HISS run on O vacancy near the interface of monoclinic HfO₂ with its (001) face on amorphous SiO₂, 0.6 Å from interface 1 in a-SiO₂, coordinated by 1 Hf and 1 Si (remark: one site in one model; one charge is only metastable; the same calculation in HSE06 missed its lab check) finished: (-1/-2) charge transition level above the VBM of monoclinic HfO₂ = 6.90 eV